bare CoSi2(111), ending in a Si-Co-Si trilayer, N atom (bonded to 2 C and Ta, and to Si of the surface) of intact adsorbed Ta(NMe2)5, coverage 0.91 per nm² / r2SCAN ΔSCF on r2SCAN+rVV10 geometries (remark: not checked against measurements; at best metastable, as a reacted form is lower) / core-level N 1s binding-energy shift (relative to N bonded to 2 C and Ta in gaseous Ta(NMe2)5, a mean over 5 such atoms, after adding the adsorbate-free surface's work function) 1.38 eV / initial-state part of the N 1s shift (relative to N bonded to 2 C and Ta in gaseous Ta(NMe2)5, a mean over 5 such atoms, after adding the adsorbate-free surface's work function) 3.35 eV / final-state (screening) part of the N 1s shift (relative to N bonded to 2 C and Ta in gaseous Ta(NMe2)5, a mean over 5 such atoms, after adding the adsorbate-free surface's work function) -1.97 eV
adsorbate-free Ti (0001) facet, N atom (in C4H10NSi; bonded to 2 C and Si) of reacted SiMe2(NMe2)2 (split into C4H10NSi (on Ti), 2 × H (on Ti) and C2H6N (on Ti)), surface concentration Γ = 0.84 nm⁻² / PBEsol ΔSCF on r2SCAN+rVV10 geometries (remark: not checked against measurements; other products may be lower; the hole is probably overscreened in this small cell) / N 1s CLS (reference: N bonded to 2 C and Si in gaseous BDMADMS, adsorbate-free surface WF added) -0.31 eV
hydroxylated (001) surface of anatase TiO2 with 4.7 terminal OH groups per nm², N atom (in C11H24HfN3; bonded to H, 2 C and Hf) of reacted HfCp(NMe2)3 (turned into C11H24HfN3 (with H from the slab, on O)), surface concentration Γ = 0.78 nm⁻² / r2SCAN ΔSCF on r2SCAN+rVV10 geometries (remark: not checked against measurements; the real surface's full reconstruction is left out; other products may be lower) / nitrogen 1s core-electron binding-energy shift relative to N bonded to 2 C and Hf in gaseous HfCp(NMe2)3, averaged over 3 such atoms 2.17 eV / initial-state effect on the N 1s CLBE shift, referenced to N bonded to 2 C and Hf in HfCp(NMe2)3 vapor, mean over 3 such atoms 2.57 eV / ΔE_FS, final-state part of the N 1s CLS referenced to N bound to 2 C and Hf in gaseous CpHf(NMe2)3, mean of 3 such atoms -0.40 eV
silanol-terminated SiO2 (α-cristobalite, (101) face) with 4.9 single ≡Si–OH sites per nm², N atom (in C8H12HfNO2; bonded to 2 C and Hf) of the adsorbed product of the step O-Hf(C5H5)(NMe2)2* + HCOOH → O-Hf(C5H5)(NMe2)(O2CH)* + HNMe2 (earlier: HfCp(NMe2)3 binds at O-H and loses NMe2 as HNMe2), surface concentration Γ = 0.61 nm⁻² / PBEsol ΔSCF on r2SCAN+rVV10 geometries (remark: not checked against measurements; the product may have lower forms) / nitrogen 1s core-electron binding-energy shift relative to N bonded to 2 C and Hf in gaseous HfCp(NMe2)3, averaged over 3 such atoms 0.27 eV
wurtzite GaN (space group P63mc), Be on Ga's site next to F on N's site, charge +1, atom: N with 1 Be at 1.70 Å and 3 Ga at 1.95 to 1.97 Å, 1.7 Å from the defect / HSE06 ΔSCF on r2SCAN geometries (remark: such values missed their lab check) / N 1s BE shift vs. pristine crystal 0.11 eV
clean RuAl(110), N atom (bonded to 2 H and C, and to Ru of the surface) of intact adsorbed EtNH2, surface concentration Γ = 1.00 nm⁻² / RPBE ΔSCF on r2SCAN+rVV10 geometries (remark: not checked against measurements) / core-level N 1s binding-energy shift (relative to N bonded to 2 H and C in gaseous EtNH2, after adding the adsorbate-free surface's work function) -0.25 eV
Ir(111), with a quarter layer of O in fcc hollows (2×2), N atom (in C3CoNO4; bonded to O and Co, and to Ir of the surface) of reacted Co(CO)3(NO) (split into C2CoNO3 (on Ir) and CO (on Ir and O)), coverage 0.98 per nm² / r2SCAN ΔSCF on r2SCAN+rVV10 geometries (remark: not checked against measurements; other products may be lower) / N 1s BE shift (adsorbate-free surface WF added, ref. N bound to O and Co in Co(CO)3(NO) gas) -2.78 eV / initial-state part of the N 1s shift (relative to N bonded to O and Co in gaseous Co(CO)3(NO), after adding the adsorbate-free surface's work function) 0.24 eV / final-state (screening) part of the N 1s shift (relative to N bonded to O and Co in gaseous Co(CO)3(NO), after adding the adsorbate-free surface's work function) -3.02 eV
zinc-blende AsGa (space group F-43m, #216), N_As-Te_As, charge +1, atom: N with 4 Ga at 2.03 to 2.08 Å, part of the defect / PBEsol ΔSCF on r2SCAN geometries (remark: such values missed their lab check; one k-point can split like atoms by about 0.3 eV; less sure, as charge may have moved towards the hole) / N 1s core-level binding energy shift relative to substitutional N on the As site in charge state 0 0.26 eV
bare β-Si3N4(0001), N atom (bonded to 2 C and Ti, and to Si of the surface; one of 3 alike) of intact adsorbed Ti(NMe2)4, coverage 0.67 per nm² / HSE06 ΔSCF on r2SCAN+rVV10 geometries (remark: not checked against measurements; the surface is metastable, as it has a lower form; at best metastable, as a reacted form is lower) / N 1s core-level shift with respect to N bound to 2 C and Ti in gaseous Ti(NMe2)4 2.52 eV
Si3N4 on (001)-oriented Si, N atom (bonded to 1 H at 1.03 Å and 3 Si at 1.79 to 2.00 Å; bonded to the added H; 0.2 Å into the amorphous Si3N4 from the interface) at interstitial H (charge +1; 0.4 Å into the Si from the interface) in a stack / HSE06 ΔSCF (remark: atoms' shifts narrowly missed their lab check; one small model of the interface) / change in the same atom's N 1s binding energy on introducing the defect 2.32 eV
pristine monoclinic HfO2(-111), N atom (in C6H18N3Zr; bonded to 2 C and Zr) of the adsorbed product of the step Zr(NMe2)4 → Zr(NMe2)3* + NMe2*, surface concentration Γ = 0.76 nm⁻² / HSE06 ΔSCF on r2SCAN+rVV10 geometries (remark: not checked against measurements; the product may have lower forms) / N 1s binding energy shift with respect to N bound to 2 C and one Zr in gas-phase TDMAZr 0.19 eV
GaN with Si3N4 films on its polar faces, N atom (bonded to 1 N at 1.52 Å, 2 Si at 1.90 to 1.92 Å and 1 Ga at 2.14 Å; 0.0 Å from the defect's centre; 1.4 Å into the amorphous Si3N4 from the interface at the Ga face (0001) of GaN) at an N dangling bond (backed by two Si and one Ga) (charge +1; 1.4 Å into the amorphous Si3N4 from the interface at the Ga face (0001) of GaN) in a stack / HSE06 ΔSCF (remark: atoms' shifts narrowly missed their lab check; one small model of the interface; includes this model's interface dipole) / ΔBE(N 1s) vs. the interior average of defect-free GaN 2.76 eV
hydroxylated cubic bixbyite In2O3(111) (3.4 bridging OH/nm²), N atom (in C9H17N2Zr; bonded to 2 C and Zr, and to In of the surface) of the adsorbed product of the step O-H* + ZrCp(NMe2)3 → O-Zr(C5H5)(NMe2)2* + HNMe2, surface concentration Γ = 0.56 nm⁻² / r2SCAN ΔSCF on r2SCAN+rVV10 geometries (remark: not checked against measurements; the product may have lower forms) / N 1s chemical shift relative to N bonded to 2 C and Zr in gaseous cyclopentadienyltris(dimethylamido)zirconium, averaged over 3 such atoms -0.06 eV / initial-state part of the N 1s shift (relative to N bonded to 2 C and Zr in gaseous ZrCp(NMe2)3, a mean over 3 such atoms) 1.02 eV / final-state (screening) part of the N 1s shift (relative to N bonded to 2 C and Zr in gaseous ZrCp(NMe2)3, a mean over 3 such atoms) -1.08 eV
hydroxylated (-111) surface of monoclinic ZrO2 with 4.5 bridging OH groups per nm², N atom (in C7H12HfNO; bonded to 2 C and Hf, and to Zr of the surface) of the adsorbed product of the step O-Hf(C5H5)(NMe2)2* + H2O → O-Hf(C5H5)(NMe2)(OH)* + HNMe2 (earlier: HfCp(NMe2)3 binds at O-H and loses NMe2 as HNMe2), surface concentration Γ = 0.75 nm⁻² / r2SCAN ΔSCF on r2SCAN+rVV10 geometries (remark: not checked against measurements; the product may have lower forms) / nitrogen 1s core-electron binding-energy shift relative to N bonded to 2 C and Hf in gaseous HfCp(NMe2)3, averaged over 3 such atoms 0.02 eV / initial-state effect on the N 1s CLBE shift, referenced to N bonded to 2 C and Hf in HfCp(NMe2)3 vapor, mean over 3 such atoms 1.08 eV / ΔE_FS, final-state part of the N 1s CLS referenced to N bound to 2 C and Hf in gaseous CpHf(NMe2)3, mean of 3 such atoms -1.06 eV
clean InP(110), N atom (in NH2; bonded to 2 H, and to In of the surface) of the adsorbed product of the step NH3 → NH2* + H* (NH3 dissociates at a bond to H), surface concentration Γ = 0.68 nm⁻² / PBEsol ΔSCF on r2SCAN+rVV10 geometries (remark: not checked against measurements; the product may have lower forms) / N 1s binding energy shift relative to N bonded to 3 H in gas-phase NH3 -3.89 eV
Si0.5Ge0.5(100)-(2×1) slab whose dimer atoms each carry one H, N atom (in C4H13N2Si; bonded to 2 C and Si; one of 2 alike) of the adsorbed product of the step Si-H* + SiH(NMe2)3 → Si-SiH(NMe2)2* + HNMe2, surface concentration Γ = 0.82 nm⁻² / PBEsol ΔSCF on r2SCAN+rVV10 geometries (remark: not checked against measurements; one random arrangement of the alloy; the product may have lower forms) / N 1s CLS (ref.: N bonded to 2 C and Si in SiH(NMe2)3 gas) -0.92 eV
Si3N4 on the polar faces of Al0.25Ga0.75N, N atom (bonded to 4 Si at 1.75 to 1.99 Å; 2.8 Å from the defect's centre; 4.2 Å into the amorphous Si3N4 from the interface at the N face (000-1) of Al0.25Ga0.75N) at interstitial H (charge +1; 4.7 Å into the amorphous Si3N4 from the interface at the N face (000-1) of Al0.25Ga0.75N) in a stack / PBEsol ΔSCF on HSE06 geometries (remark: atoms' shifts narrowly missed their lab check; one small model of the interface) / change in the same atom's N 1s binding energy on introducing the defect 1.96 eV / initial-state term of ΔE_B(N 1s) relative to the same atom in the defect-free model 2.17 eV / N 1s chemical shift due to final-state effects, relative to the same atom in the defect-free system -0.21 eV
Ru(0001) with 1 ML of H in fcc sites, N atom (in C12H31MoN4, which has no bond to the surface; bonded to H, 2 C and Mo) of reacted Mo(NtBu)2(NMe2)2 (turned into C12H31MoN4 (with H from the slab, with no bond to the surface)), surface concentration Γ = 0.63 nm⁻² / r2SCAN ΔSCF on r2SCAN+rVV10 geometries (remark: not checked against measurements; other products may be lower; a charge-transfer final state, so the main line may lie higher) / core-level N 1s binding-energy shift (relative to N bonded to 2 C and Mo in gaseous Mo(NtBu)2(NMe2)2, after adding the adsorbate-free surface's work function) 2.69 eV / final-state (screening) part of the N 1s shift (relative to N bonded to 2 C and Mo in gaseous Mo(NtBu)2(NMe2)2, after adding the adsorbate-free surface's work function) -1.14 eV
Al2SiO5 on (0001) GaN, N atom (bonded to 1 Si at 1.79 Å and 3 Ga at 1.98 to 2.03 Å; bonded to the added Si; 1.5 Å into the GaN from the interface at the Ga face (0001) of GaN) at a Ga dangling bond (backed by three N) with Si in place of the Ga (charge +1; spin moment 1 μB; 1.0 Å into the GaN from the interface at the Ga face (0001) of GaN) in a stack / r2SCAN ΔSCF on HSE06 geometries (remark: atoms' shifts narrowly missed their lab check; one small model of the interface; the mean of any spin-split line) / change in the same atom's N 1s binding energy on introducing the defect 1.12 eV
clean TiN(100), N atom (bonded to 2 C and Hf, and to Ti of the surface; N-C 1.46 to 1.47 Å, N-Hf 2.29 Å, N-surface Ti 2.28 Å; one of 2 alike) of intact adsorbed HfCp(NMe2)3, surface concentration Γ = 0.86 nm⁻² / RPBE ΔSCF on r2SCAN+rVV10 geometries (remark: not checked against measurements; the hole is probably overscreened in this small cell) / core-level N 1s binding-energy shift (relative to N bonded to 2 C and Hf in gaseous HfCp(NMe2)3, a mean over 3 such atoms, after adding the adsorbate-free surface's work function) -1.10 eV
hydroxylated β-Ga2O3(010), with 5.8 terminal OH and 5.8 bridging OH per nm², N atom (in C11H25HfN3; bonded to H, 2 C and Hf) of reacted HfCp(NMe2)3 (turned into C11H25HfN3 (with H2 from the slab, on O)), coverage 0.73 per nm² / r2SCAN ΔSCF on r2SCAN+rVV10 geometries (remark: not checked against measurements; other products may be lower) / nitrogen 1s core-electron binding-energy shift relative to N bonded to 2 C and Hf in gaseous HfCp(NMe2)3, averaged over 3 such atoms 2.77 eV / initial-state effect on the N 1s CLBE shift, referenced to N bonded to 2 C and Hf in HfCp(NMe2)3 vapor, mean over 3 such atoms 2.92 eV / ΔE_FS, final-state part of the N 1s CLS referenced to N bound to 2 C and Hf in gaseous CpHf(NMe2)3, mean of 3 such atoms -0.15 eV
adsorbate-free W (110) facet, N atom (in NH2; bonded to 2 H, and to 2 W of the surface; one of 2 alike) of the adsorbed product of the step N2H4 → NH2* + NH2* (N2H4 dissociates at its N-N bond), surface concentration Γ = 0.88 nm⁻² / r2SCAN ΔSCF on r2SCAN+rVV10 geometries (remark: not checked against measurements; the product may have lower forms) / E_B(N 1s) + Φ(adsorbate-free surface) − E_B(N 1s, N bonded to 2 H and N in N2H4 gas) -2.79 eV / initial-state contribution to the N 1s core-level shift relative to N bonded to 2 H and N in gas-phase N2H4 (work function of the adsorbate-free surface added) 1.11 eV / final-state contribution ΔE_final to the N 1s BE shift from N bonded to 2 H and N in gaseous N2H4 (vacuum-referenced by adding the adsorbate-free surface's work function) -3.90 eV